a-In-Zn-O (cation ratio In:Zn = 1:3), Zn atom (bonded to 4 O; 3.87 Å from the defect) at an O vacancy (charge 0; the missing O was bonded to 1 In and 3 Zn; nearest metals In at 1.7 Å, Zn at 1.8 Å, Zn at 2.1 Å, Zn at 2.5 Å and In at 3.3 Å) | DFT (r2SCAN) (remark: not checked against measurements; a learned potential made the glass; it may ionize in a larger cell; with the core hole its sign may differ) | initial-state Zn 1s core-level shift (CLS) from the mean Zn binding energy in the defect-free film 0.54 eV | initial-state contribution to the Zn 1s binding energy shift, referenced to the same atom with no defect present -0.20 eV
zinc-blende GaAs (F-43m), B on Ga's site next to Zn on Ga's site, charge -1, Cs symmetry | PBEsol at r2SCAN's lattice | mean bond length d_B–As from the defect B to its 4 nearest As atoms (64-atom host supercell, 1×1×1 k-mesh) 2.166 Å
β-Ga₂O₃ (010) surface without adsorbates, O atom (bonded to C, and to 2 Ga of the surface) of intact adsorbed HCOOH, θ = 0.73 nm⁻² | PBEsol ΔSCF on r2SCAN+rVV10 geometries (remark: not checked against measurements; the surface is metastable, as it has a lower form; at best metastable, as a reacted form is lower; a bond of the surface opens) | O 1s core-electron binding energy shift (ΔCEBE) relative to O bound to C in an isolated HCOOH molecule -1.44 eV
reaction NiCp(NO)* → Ni(Cp)* + NO* on Al-terminated NiAl(100) | rev-vdW-DF2 (remark: this method missed its lab check; an adsorbate's ring lies on the surface, and has nearly left its metal; it probably has a faster way to split; no saddle, as the path falls straight to the products) | Ea along the proposed path (from the adsorbed reactant) 0.01 eV
W_Hf near the a-HfO₂/monolayer WSe₂ interface, layer: amorphous HfO₂, distance from interface 1: 1.8 Å, bonded atoms: 5 O | r2SCAN+rVV10 (remark: one site in one model; includes a wider rearrangement of the stack; the same calculation in HSE06 missed its lab check) | thermodynamic charge transition level ε(+2/+1) relative to the valence band maximum of monolayer WSe₂ 0.38 eV | thermodynamic charge transition level ε(+1/0) relative to the valence band maximum of monolayer WSe₂ 1.28 eV
otherwise clean (110)-oriented GaP surface, reaction AsHC(CH3)3* → AsH* + H* + CH2C(CH3)2(g) (β-hydride elimination; the group's β H atom goes to a surface P atom that is bonded to its site) at two bonded surface atoms (Ga-AsHC(CH3)3 and P-H), 1.25 nm² slab cell | r2SCAN+rVV10 (remark: not checked against measurements) | reaction energy with products at infinite separation 2.31 eV | reaction energy to the adsorbed products, before desorption 1.75 eV | energy cost of desorbing the gaseous product from the surface 0.57 eV
dimerized Si(100) (2×1) with a monolayer of F, one on each dimer atom, surface Si atom (bonded to 3 Si, and to N of the adsorbate; 1.4 Å below the adsorbate-free surface's top heavy atom) beside reacted Ta(NMe2)5 (split into C8H24FN4Ta (with F from the slab, with no bond to the surface) and C2H6N (on Si)), θ = 0.85 nm⁻² | r2SCAN on r2SCAN+rVV10 geometries (remark: other products may be lower) | ground-state QTAIM charge of Si 1.06 e
CoSi₂(111) (Si/Co/Si trilayer termination) + 0.9 N/nm² (adsorbed on the bare surface), reaction 1/2 N2(g) → N(surface), lateral cell area of 1.10 nm² | rev-vdW-DF2//r2SCAN+rVV10 (remark: not checked against measurements; a rebuilt layer, which a real surface needn't reach; r2SCAN+rVV10's magnetism here may be an artefact) | mean differential reaction energy over the range from zero to this coverage -0.03 eV
Zn2SnO4 (P4122) with Mo on 25% of the Sn sites (3.1×10²¹ cm⁻³), periodic array of neutral dopants, at the undoped r2SCAN lattice, no spin-orbit coupling | DFT (r2SCAN) (remark: not checked against measurements) | calculated average energy of the spin-majority Mo d gap state, referenced to the valence-band maximum 1.79 eV | calculated low-energy edge of the majority-spin molybdenum d level in the forbidden gap, referenced to the valence band top 1.63 eV | calculated highest energy of the majority-spin Mo d-like gap state above the top of the valence band 1.92 eV | majority-spin in-gap Mo d level occupation 100 % | PDOS weight on Mo of the majority-spin Mo-d in-gap state 73 %
m-HfO₂, pair made of a Sn dopant on a Hf site and interstitial N, charge +2, spin 1/2, about C1 symmetry, nucleus: Hf with 7 O at 2.06 to 2.27 Å and 1 N at 2.38 Å, 2.38 Å from the atom with the most spin | hybrid DFT (HSE06) (remark: the isotropic part lacks core polarization) | ¹⁷⁷Hf principal hyperfine coupling constant (smallest in magnitude) -7.97 MHz | ¹⁷⁷Hf principal hyperfine coupling constant (middle by magnitude) -8.22 MHz | largest-magnitude principal value of the ¹⁷⁷Hf hyperfine tensor -10.1 MHz
HCHO* → HCO* + H* on Ru(0001) at a TMM precoverage of 2.9 nm⁻², 1.02 nm² cell, tmm: trimethylenemethane | RPBE//rev-vdW-DF2 (remark: the reactant is unbound in this method, so this means little) | forward barrier Ea,fwd, referenced to the adsorbed reactant 0.21 eV
cubic zirconium nitride ZrN (Fm3̄m, cubic), Be in solid solution, chemical potentials bounded by the elemental phases or spontaneous vacancy formation, competing compounds not considered | DFT (r2SCAN) (remark: this method missed its lab check) | Zr-rich equilibrium activation enthalpy of diffusion via V_Zr, with its most stable site as the zero of energy 6.30 eV | equilibrium activation energy Q for diffusion via N vacancies in the Zr-rich limit, measured from its lowest-energy site 3.38 eV | equilibrium activation energy Q for diffusion via Zr vacancies in the N-rich limit, measured from its lowest-energy site 2.87 eV | N-rich equilibrium activation enthalpy of diffusion via V_N, with its most stable site as the zero of energy 8.82 eV
HfZrO4 (Pc), La on Hf's site next to Si on Hf's site, polar orthorhombic phase, Hf and Zr in alternate (001) planes, charge 0, spin 1/2, about C1 symmetry, nucleus: O with 1 O at 2.09 Å, 1 Hf at 2.14 Å and 2 Zr at 2.17 to 2.26 Å, with the most spin | r2SCAN on HSE06 geometries (remark: a lower, rearranged state exists; in a test radical the isotropic part was over 25% off the all-electron value) | Fermi contact hyperfine coupling a_iso of ¹⁷O -104 MHz | axial component of the ¹⁷O hyperfine tensor, (A∥ − A_iso)/2 -93.7 MHz
CH₃OH(a) → CH₃O(a) + H(a) on the Ir(100) facet | RPBE//rev-vdW-DF2 (remark: not checked against measurements) | energy change of the surface reaction, each species adsorbed on its own -0.26 eV
a-In–Ga–Zn–O with cation ratio In:Ga:Zn = 1:2:1, Ga atom (bonded to 4 O; 3.22 Å from the defect) at an O vacancy (charge +2; the missing O was bonded to 1 In, 1 Ga and 1 Zn; nearest metals Zn at 2.4 Å, Ga at 2.8 Å, In at 2.9 Å, Ga at 3.1 Å and Ga at 3.2 Å) | HSE06 on r2SCAN geometries (remark: such values missed their lab check; a learned potential made the glass) | ⁷¹Ga quadrupolar coupling constant C_Q -14.5 MHz
a-In–Ga–Zn–O with cation ratio In:Ga:Zn = 4:1:1, O atom (neighbours Ga at 1.82 Å (which has 4 O), In at 2.08 Å (5 O), In at 2.11 Å (4 O); 2.57 Å from the defect) at an O vacancy (charge 0; the missing O was bonded to 2 In and 1 Ga; nearest metals In at 1.3 Å, In at 1.9 Å, Ga at 2.6 Å, Zn at 3.1 Å and In at 3.9 Å) | DFT (r2SCAN) (remark: such values missed their lab check; a learned potential made the glass) | C_Q (e²qQ/h) of ¹⁷O 5.83 MHz | asymmetry parameter of the nuclear quadrupole interaction 0.22
β-Si₃N₄(0001) with a mixed termination of 6.0 NH and 6.0 F per nm², etch step (*N)SiF3 + HF(g) + NH3(g) → *NH + NH3(g) + SiF4(g) (HF breaking the last Si-N back bond, with NH3 as the proton's relay; once the site has reacted with 2 HF), periodic slab with a lateral area of 1.50 nm² | rev-vdW-DF2//r2SCAN+rVV10 (remark: r2SCAN+rVV10 missed its lab check on barriers) | reaction barrier measured from the adsorbed initial state 1.05 eV | saddle-point energy relative to the separated-reactant asymptote -0.21 eV | reverse barrier from the adsorbed products 1.25 eV | overall energy barrier (largest increase from any state to a subsequent one, including desorption) 1.05 eV
SiMe4 adsorbed on fluorinated rutile TiO2(110), with 5.2 terminal F and 5.2 bridging F per nm², not dissociated, surface concentration 0.87E14 cm-2 | HSE06-D3//r2SCAN+rVV10 (remark: not checked against measurements; depends on the slab's thickness; the surface is metastable, as it has a lower form) | E_ads (negative for stable adsorption) -0.46 eV
Ti(C₄H₄O₆)(H₂O)₄⁺ (aq), octahedral, doublet, ligand bound by 1 alcohol O and 1 carboxyl O, protonated at alcohol O and carboxyl O; ligand, in any protonation state: L-tartrate | B3LYP-D4/C-PCM with 12 explicit outer waters | mean bond length from Ti to the ligand's alcohol O 1.895 Å | average Ti–O(carboxyl) bond length 2.106 Å | average titanium–water bond length 2.114 Å | number of H-bonds donated to outer-shell waters 8 | number of solute–outer water hydrogen bonds with the solute as acceptor 6
Ge(111), with one H on each top Ge atom, etch step (*Ge)SiBr3 → *GeBr + SiBr2(g) (SiBr2 leaving), 1.25 nm² cell | HSE06-D3(BJ)//r2SCAN+rVV10 with a ωB97M-V cluster correction (remark: r2SCAN+rVV10 missed its lab check on desorption) | reaction energy ΔE with the products at infinite separation 1.98 eV | energy required to desorb the volatile reaction product 0.49 eV
tetragonal P42/nmc HfO₂ with Mg substituting 6.25% of the cation sites and charge-compensating vacancies on 3.12% of the O sites, on a (111) polar-phase template at -2% epitaxial strain, in its own energetically favored orientation, one Hf₃₀Mg₂O₆₂ quasirandom configuration | DFT (r2SCAN) (remark: not checked against measurements; the tetragonal cell is distorted, and is tetragonal only on average) | smallest pseudocubic lattice constant 5.084 Å | second-longest pseudocubic lattice parameter 5.100 Å | long-axis lattice parameter of the pseudocubic cell 5.268 Å
bare Rh(111), ordered monolayer of the phosphonic acid C6H7O3P (R-PO(OH)2 → RPO3H* + ½ H2, R = phenyl) | r2SCAN+rVV10 on rev-vdW-DF2 geometries (remark: this kind of calculation missed its lab check) | energetically most favorable coverage on a per-molecule basis (out of 3.22, 4.02 and 4.6) 4.02 molecules/nm²
a-Ga-Zn-O (cation ratio Ga:Zn = 5:1), O atom (bonded to 1 Ga and 2 Zn; 3.24 Å from the defect) at interstitial H (charge -1; as a hydroxyl; nearest metals Ga at 2.3 Å, Ga at 2.4 Å, Ga at 2.4 Å, Zn at 2.7 Å and Ga at 3.1 Å) | LAK on r2SCAN geometries (remark: such values missed their lab check; a learned potential made the glass; metals trap two of the electrons; includes a lasting rearrangement of the glass) | C_Q (e²qQ/h) of ¹⁷O 4.65 MHz
clean Mo(110) surface, one impact of a neutral 25 eV Cl atom, arriving at 90° to the surface plane, directed at a point 0.1 Å from the highest molybdenum atom, line of approach 0.10 Å from top Mo and 1.47 Å from Mo 2.1 Å down from the top, target at 0 K, as the force on the impinging particle reaches its maximum | r2SCAN molecular dynamics (remark: one trajectory, not a mean) | F_projectile 88.6 eV/Å | separation between the projectile and its nearest Mo neighbour 1.42 Å | instantaneous penetration depth of the projectile from the topmost host atom (negative above it) -1.34 Å | projectile kinetic energy 0.85 eV